DFT results

## Ru2GeSi [Pmn21], -0.5% biaxial strain in the (001) plane
DFT (PBEsol) results
longest Ru–X distance (X = first-shell neighbor): 2.522 angstrom
out-of-plane strain ε⊥ for the (001) orientation: 0.427 %